Calculated properties

r²SCAN+rVV10 run on Ba2Pd2As [C2/m] finished: formation energy = -0.81 eV/atom
r²SCAN run on RuRh4Pt4 [I4/mmm] finished: formation energy = -0.03 eV/atom
r²SCAN run on zirconium titanium palladium arsenide Zr₂TiPd₄As₄ [Pm] finished: formation energy = -0.87 eV/atom
r²SCAN run on TiTa2Mn [P4/mmm] finished: formation energy = 0.00 eV/atom
r²SCAN run on C₂NaO₆Rb₂ [R3̄m] finished: formation energy = -1.73 eV/atom
r²SCAN run on rubidium potassium silver hydride RbKAgH₃ [P2₁/m] finished: formation energy = -0.14 eV/atom
r²SCAN run on La12ScMg3 [P4/mmm] finished: formation energy = -0.02 eV/atom
r²SCAN+rVV10 run on AsCu₃F₆O₂ [C2/m] finished: formation energy = -1.56 eV/atom